DFT results

Formula, Symmetry, System, Method, Result
Ag2PbTiO4, I-4m2, -, GGA-PBE, calculated VBM–CBM gap 0.00 eV
ordered InSe0.5S0.5, P-6m2, "ε_[11-20] = -1.5%, uniaxial", PBE+D3(BJ), V/N 27.7 Å3/atom
AsSbSeTe2, -, two-dimensional crystal, GGA-PBEsol, IP 4.95 eV
Pb2GaSbO6, P4/mmm, -, DFT-LDA, V/N 12.4 Å3/atom